compound	symmetry	case	method	remark	ballistic Landauer conductance [G₀]	ballistic conductance per unit cross-sectional area [×10¹⁵ S/m²]	ballistic G/A as a fraction of the bulk value	CRTA conductivity divided by the bulk value at identical τ
Al₃Zr	No. 139	free-standing [110] nanowire (d = 0.96 nm), D0_23, 24-atom axial repeat (Al₁₈Zr₆), T = 300 K, axial transport	RPBE on rescaled r2SCAN geometries	not checked against measurements; functionals differ widely on its moments; very sensitive to the Fermi level	3.29	0.341	0.807	0.232